First-principles data

rev-vdW-DF2//r²SCAN+rVV10 gives CF adsorbed on α-cristobalite SiO2(101) with a mixed termination of 2.4 trimethylsiloxy and 2.4 OH nm⁻² (coverage 0.61 per nm², intact) (remark: not checked against measurements; distant slab atoms move, so it may depend on the cell's size; one of several forms of this termination; at best metastable, as a reacted form is lower in r2SCAN+rVV10) an adsorption energy (negative if bound) of -0.34 eV.